Computed values

At the DFT-PBEsol level, NbAg in Cmmm shows a density of 9.910 g/cm³, a mean distance to the nearest neighbour of 2.735 Å, a lattice constant c of 4.509 Å and a mean distance from the Nb site to its 12 nearest neighbours of 2.892 Å.
At the HSE06@PBE level, trigonal GeBi₃SbSe₇ in P3m1 (remark: doubtful: the step to a band edge, which was taken from another method's bands, may not hold here) shows a theoretical smallest direct gap of 0.437 eV.